VCuO2 (P63/mmc)
functional: TM
mean atomic volume: 10.2 Å^3/atom